Task: estimate the WC result for a (001)-oriented MoK2O2S2 surface (#15) (8.2 Å thick film).
Answer: E_vac − E_VBM 5.77 eV

Task: estimate the PET-MAD-S 1.6 (machine-learned potential) result for Hg2CdSeTe2 (#36).
Answer: Hill-averaged shear modulus GH 13.64 GPa, Hill Young's modulus EH 36.84 GPa, Poisson's ratio from the Hill-averaged bulk and shear moduli 0.351, polycrystalline longitudinal sound velocity 2.903 km s⁻¹, polycrystalline transverse sound velocity 1.392 km s⁻¹ and Debye temperature derived from elastic moduli 144.8 K

Q: What does optB88-vdW give for Ga-site Si in ordered Ga0.5Al0.5As (#164) (1 of 9 replaced)?
A: The average DOS within approximately ±0.4 eV of the Fermi level is 0.367 states/eV per atom.

Q: What does SOGGA give for the (010) face of scandium hafnium zirconium nitride ScHf2Zr3N6 (#12) (14.4 Å thick film)?
A: The average DOS within approximately ±0.2 eV of the Fermi level is 0.383 states/eV per atom.

Task: estimate the r²SCAN+D3(BJ)-ATM result for a neutral Si monovacancy in SnGe2SiSe8 (#81) (48-atom host supercell, chemical potentials taken from the elemental phases).
Answer: formation enthalpy 3.94 eV

Q: What does PET-OMat-S (machine-learned potential) give for Cr4Al intermetallic (#87)?
A: The C44 is 105.4 GPa, the Poisson's ratio from the Hill-averaged bulk and shear moduli is 0.271, the polycrystalline longitudinal sound velocity is 7.096 km s⁻¹, the polycrystalline transverse sound velocity is 3.977 km s⁻¹ and the Debye temperature derived from elastic moduli is 575.3 K.

Task: estimate the HSE06 result for a neutral Sb monovacancy (site 2 of 2) in In3NPSb (#8) (supercell of 36 atoms).
Answer: average DOS within approximately ±0.4 eV of the Fermi level 0.100 states/eV per atom

Task: estimate the PBEsol result for Zn2AgCu3Si2S8 (#5).
Answer: bulk modulus K 86 GPa

Q: What does PBEsol give for the (110) face of IrCo2Ni2Al5 intermetallic (#99) (6.1 Å thick film)?
A: The surface energy per unit area is 2.06 J m⁻².

Task: estimate the PBEsol result for VRuRh4 intermetallic (#10).
Answer: Debye temperature derived from elastic moduli 522.2 K

Q: What does HSEsol+SOC give for Sc2SbS (#166)?
A: The calculated band gap is 0.00 eV.

Task: estimate the HSE12s+SOC result for Ti3RhZn2 intermetallic (#99).
Answer: average DOS within approximately ±0.2 eV of the Fermi level 0.436 states/eV per atom

Q: What does PBEsol+DMFT give for Ni5GeS2 (#139)?
A: The calculated band gap is 0.00 eV.

Task: estimate the PBEsol result for Zr-site Hf (site 1 of 2) in zirconium tantalum carbide Zr3Ta4C7 (#12) (1 of 9 replaced).
Answer: ΔE_sub -0.10 eV

Q: What does r²SCAN give for HfZr2Sc3CoBi2 (Amm2)?
A: The unit cell dimension a is 3.752 Å, the length of lattice vector b is 13.68 Å, the unit-cell parameter c is 7.714 Å, the density is 8.160 g/cm³, the average nearest-neighbour interatomic distance is 2.799 Å and the mean interatomic distance between hafnium and its 2 nearest neighbouring atoms is 2.820 Å.

Q: What does HSE12s give for Cr-site Mn in scandium chromium carbide Sc2CrC2 (#12) (1 of 6 replaced)?
A: The average DOS within approximately ±0.4 eV of the Fermi level is 0.420 states/eV per atom.

Q: What does revTPSS give for the magnesium cadmium zinc oxide Mg3CdZn4O8 (#5)?
A: The calculated maximum gap around the Fermi energy is 1.521 eV and the calculated HOMO-LUMO gap is 1.521 eV.

Q: What does LDA give for Zn2CdSeTe2 (#119)?
A: The me* is 0.05 m_0.

Q: What does v2-sregTM give for a (010)-oriented AlInBSb3 surface (#44) (4.2 Å thick film)?
A: The calculated minimum direct energy gap is 0.613 eV.

Q: What does HSEsol give for a two-dimensional (2D) nanosheet of indium aluminum selenide InAlSe3 (#160) (layer number N = 1) (remark: doubtful)?
A: The E_vac − E_VBM is 6.81 eV.

Task: estimate the HSE06 result for Si-site Rh in orthorhombic BeSiN2 (#33) (1 of 8 replaced).
Answer: ΔE_sub 7.35 eV

Task: estimate the AM05 result for neutral Cu in an interstitial position in SrBa2B2O6 (#12) (supercell of 33 atoms) (remark: doubtful).
Answer: net μ_spin per cell 0.325 Bohr magnetons and largest local spin magnetic moment μ_spin 0.081 Bohr magnetons

Q: What does HSE06 give for a (110)-oriented slab of MgMnAu2 intermetallic (≈9 Å thick, Mg → Al substitution at the outermost Mg sites)?
A: The calculated band gap is 0.00 eV.

Task: estimate the r²SCAN+D3(BJ) result for TaSeTe (#156).
Answer: E_form -0.63 eV per atom